Computed values

monoclinic ReMo3S5Se3 [Pm], biaxially strained by +0.75% in the (001) plane; GFN1-xTB (tight binding) (remark: doubtful: it relaxed to a cell whose proportions differ from the given one's by over 8%); calculated VBM–CBM gap 0.00 eV
monoclinic zirconium trisulfide [P2_1/m], biaxially strained by +1% in the (001) plane; GFN1-xTB (tight binding) (remark: doubtful: it relaxed to a cell whose proportions differ from the given one's by over 8%; without LO-TO splitting); highest phonon wavenumber at q = 0 (without LO–TO splitting) 487 cm^-1 [measured: unstrained ZrS3 (ZrSe3 type, P21/m): highest zone-centre phonon 530 cm⁻¹ (Ag mode, S-S pair stretch, Raman)]